DFT results

| formula | case | functional | remark | result |
|---|---|---|---|---|
| oxygen vacancy near the a-Al₂O₃/a-In₃GaZn₂O₈ interface | in the amorphous Al₂O₃, 2.2 Å away from interface 1 | r2SCAN | one site in one model; one charge is only metastable; the same calculation in HSE06 missed its lab check | (+1/0) charge transition level above the VBM of amorphous In₃GaZn₂O₈ 1.78 eV |
| O interstitial near the amorphous HfO₂/amorphous In₃GaZn₂O₈ interface | z = 5.9 Å into a-HfO₂ (z = 0 at interface 1), bonding neighbors: q = +2, 2 Hf + 1 O, and q = -2, 3 Hf | HSE06 | one site in one model; a metastable level; includes a wider rearrangement of the stack; the defect moves or rebonds away from this site; not converged with the cell's size; this method missed its lab check | (-1/-2) charge transition level above the VBM of amorphous In₃GaZn₂O₈ 1.17 eV; trap depth below the conduction band of amorphous In₃GaZn₂O₈, -1/-2 transition 1.09 eV; (-1/-2) charge transition level above the VBM of amorphous HfO₂ 1.64 eV; trap depth below the conduction band of amorphous HfO₂, -1/-2 transition 3.91 eV |